When a substitutional tin impurity at the germanium site (8-fold site) in Y$_{2}$Pt$_{4}$InGe$_{3}$ (C222) (1-in-9 replacement) is calculated with DFT-r2SCAN, the average DOS within approximately ±0.4 eV of the Fermi level is 0.471 states/eV per atom. When HfTi2C2 (R-3m) is calculated with DFT-PBEsol, the volume is 12.8 Å^3/atom. We ran DFT-HSE06 on a (001) film of Ta$_{4}$NbC$_{5}$ (approx. thickness 9 Å, Ti instead of the outermost Ta) and found that its WF is 3.89 eV. When a neutral ytterbium-on-platinum antisite in half-Heusler YbPtSb (24-atom simulation cell) is calculated with HISS, the average DOS within approximately ±0.4 eV of the Fermi level is 0.565 states/eV per atom. We ran SevenNet-0 (machine-learned potential) on LiCu$_{2}$TaS$_{4}$ (P$\bar{4}$2m) and found that its C44 is 6.24 GPa, its highest Γ-point phonon frequency of the simulation cell is 423.0 cm⁻¹, its Poisson's ratio (Voigt–Reuss–Hill average) is 0.283, its longitudinal sound velocity v$_{l}$ (polycrystalline) is 3.159 km s⁻¹, its S-wave velocity of the polycrystalline material is 1.739 km s⁻¹ and its θ$_{D}$^el is 201.8 K. We ran DFT-PBEsol on a (100) film of Ag$_{8}$Ge (approx. thickness 9 Å, Au instead of the outermost Ag) and found that its WF is 4.99 eV. When the (10$\bar{1}$0) face of AuPd$_{2}$InSn$_{2}$ (P$\bar{3}$m1) (4.0 Å thin film) is calculated with r2SCAN+SOC (remark: doubtful: it includes the strain energy of another functional's geometry), the specific surface energy is 0.60 J m⁻². We ran r2SCAN+D3(BJ) on the (11$\bar{2}$0) face of FrRuF$_{6}$ (R$\bar{3}$m) (12.2 Å thin film) and found that its electron affinity χ is 6.20 eV. We ran HISS on the (010) face of SrCa$_{4}$O$_{5}$ (C2/m) (6.8 Å thin film) and found that its electron affinity χ is 1.01 eV. When the (11$\bar{2}$0) face of BaThSb$_{2}$ (R$\bar{3}$m) (4.6 Å thin film) is calculated with DFT-r2SCAN, the mean nearest-neighbor separation is 3.132 Å, the film thickness measured between the outermost atomic centers is 2.456 Å and the shortest interatomic distance d$_{min}$ is 3.032 Å. When Mo substituting for Pt in L12 PtNi3 (Pm-3m) (1 in 8) is calculated with DFT-r2SCAN, the ΔE$_{sub}$ is 1.06 eV. When HfTiGe$_{4}$ (C2/m) is calculated with PET-OMat-S (machine-learned potential), the lowest q = 0 optical phonon frequency ν$_{opt}$ (minus sign if imaginary) is 85.27 cm⁻¹.